DFT results

With ωB97M-V//r2SCAN+rVV10, we obtain for acetic acid adsorbed on hydroxylated wurtzite ZnO(0001), with 5.6 bridging OH per nm² (coverage 0.92 per nm², reacted: split into C2H3O2 (on Zn) and H (on O), 1 O-H bond opened) (remark: not checked against measurements; the slab has an unscreened polarization field; other products may be lower) a reactive adsorption energy from the gas (negative if exothermic) of -2.13 eV.
Calculations on the gas-phase dissociative ionization e⁻ + BCl2(OPh) → BCl(OPh) + Cl⁺ + 2 e⁻ with B2GP-PLYP-D3(BJ)//ωB97X-D3(BJ) (remark: not checked against measurements) yield a thermochemical threshold energy at 0 K of 17.97 eV.
Calculations on the gas-phase dissociation RuCl2Br → RuClBr + Cl with r2SCAN-D4//ωB97X-D3(BJ) (remark: not checked against measurements) yield a bond dissociation energy at 0 K of 2.87 eV.
Calculations on dissociation of adsorbed RhCl(PF₃) into adsorbed Rh(PF₃) and an adsorbed Cl atom on Si-terminated MnP-type RhSi(011) (axes b < a < c) with harmonic transition-state theory on RPBE//rev-vdW-DF2 yield a log10 of the forward rate constant in s⁻¹ (200 °C) of 10.1, a log10 of the forward rate constant in s⁻¹ (300 °C) of 10.6, a log10 of the forward rate constant in s⁻¹ (400 °C) of 10.9 and a log10 of the backward rate constant in s⁻¹ (300 °C, per site at unit coverages) of 7.2.